Calculated properties

According to r2SCAN + T-matrix and Boltzmann transport, a Ni interstitial defect in wurtzite gallium nitride in P6_3mc, no. 186 (defect density 1e20 cm-3, +2 charge state, 2 unpaired spins, electron-phonon scattering not included) (remark: this method missed its lab check on dopants that give free carriers; the defect's scattering is probably a little low; leaves out scattering by the defect's spin or reorientation) has a mean defect scattering rate of 1 THz phonons of 0.062 ns⁻¹, a mean defect scattering rate of 1.5 THz phonons of 0.37 ns⁻¹, a mean defect scattering rate of 2 THz phonons of 1.4 ns⁻¹, a mean defect scattering rate of 3 THz phonons of 19 ns⁻¹, a mean defect scattering rate of 4 THz phonons of 120 ns⁻¹ and a mean defect scattering rate of 6 THz phonons of 89 ns⁻¹.
At the HSE06-D3(BJ)//r2SCAN+rVV10 level, the reaction [C5H9O2]* + Hf(NMe2)4 → NMe2* + [C5H9O2]Hf(NMe2)3 (Hf(NMe2)4 = tetrakis(dimethylamido)hafnium) at a full inhibitor layer of pivalic acid (bound by tBuCOOH + OH* → C5H9O2* + H2O; 2.8 per nm²), less one molecule per cell, on OH-terminated amorphous SiO2 (4.1 OH nm⁻²) (A = 1.45 nm² per cell) (remark: not checked against measurements; one patch of a glass that a learned potential made; the separated products may be too high; the slab has a lower form) shows a reaction energy to the fully separated products, referenced to the separated reactants of -0.62 eV.
At the r2SCAN+rVV10 with HSE06 band edges level, F on Sb's site in zinc-blende InSb in F-43m (remark: an unsure finite-size correction; a charge may not be stable; spin-orbit coupling matters here, and is left out; this method missed its lab check) shows a (0/2+) level relative to the valence band maximum of 0.10 eV and a (0/2+) level's depth below the conduction band minimum of 0.26 eV.
According to r2SCAN on HSE06 geometries, an As atom occupying a Zr lattice site in monoclinic zirconium dioxide in P2_1/c, no. 14 (charge -2, spin 1/2, about C1 symmetry, nucleus: O with 1 As at 1.85 Å and 2 Zr at 2.04 to 2.19 Å, 1.85 Å from the atom with the most spin) (remark: this charge is never the stable one; in a test radical the isotropic part was over 25% off the all-electron value) has a ¹⁷O isotropic hyperfine coupling constant of -15.1 MHz and an electron–nuclear dipolar coupling constant T for ¹⁷O (A∥ = A_iso + 2T) of -8.11 MHz.
At the scalar-relativistic r2SCAN level, an isolated neutral Ti–Ge atom pair (lowest electronic state found, unrestricted calculation) shows a net number of unpaired spins at a separation of 0.3 Å of 0.00, a net number of unpaired spins at a separation of 0.35 Å of 0.00, a net number of unpaired spins at a separation of 0.4 Å of 0.00, a net number of unpaired spins at a separation of 0.45 Å of 2, a net number of unpaired spins at a separation of 0.5 Å of 2 and a net number of unpaired spins at a separation of 0.6 Å of 2.
At the rev-vdW-DF2//r2SCAN+rVV10 level, the reaction Zr(HCOO)3* + F* + HCOOH(g) → Zr(HCOO)4* + HF(g) at a top Zr atom (originally bonded to 6 F) on β-ZrF4(100) (1.54 nm² cell) (remark: not checked against measurements; a state may be metastable) shows a reaction energy of the ligand's uptake of 0.69 eV.
At the r2SCAN ΔSCF on r2SCAN+rVV10 geometries level, a C atom (bonded to H and 2 C; one of 3 alike) of intact adsorbed (benzene)(1,3-cyclohexadiene)ruthenium on bare (100) face of TiN (coverage 0.86 × 10¹⁴ cm⁻²) (remark: not checked against measurements; partly dissociated, with a bond stretched by over 18%) shows a core-level C 1s binding-energy shift (relative to C bonded to H, 2 C and Ru in gaseous Ru(C6H6)(chd), 1.42, 1.42 and 2.21 Å from its heavy neighbours, after adding the adsorbate-free surface's work function) of -3.22 eV, an initial-state part of the C 1s shift (relative to C bonded to H, 2 C and Ru in gaseous Ru(C6H6)(chd), 1.42, 1.42 and 2.21 Å from its heavy neighbours, after adding the adsorbate-free surface's work function) of -0.53 eV and a final-state (screening) part of the C 1s shift (relative to C bonded to H, 2 C and Ru in gaseous Ru(C6H6)(chd), 1.42, 1.42 and 2.21 Å from its heavy neighbours, after adding the adsorbate-free surface's work function) of -2.69 eV.
At the PBEsol + Landauer transport level, titanium at the Σ13 (510) symmetric tilt boundary about the [001] axis in fcc copper (solute in place of Cu, solute density per area 3.07 nm⁻²) (remark: the same calculation in r2SCAN missed its lab check on pure metals' clean boundaries; may not be converged) shows a solute-induced increase in specific grain boundary resistance of 0.224 fΩ m², an areal resistance of 0.335 fΩ m², a mean electron reflection probability of 27.5 % and a Landauer G/A of 0.8211 ×10¹⁵ S/m².